PbGe2Br6 (P-31m) by r2SCAN+rVV10 → density 4.86 g/cm³, cohesive energy 2.92 eV/atom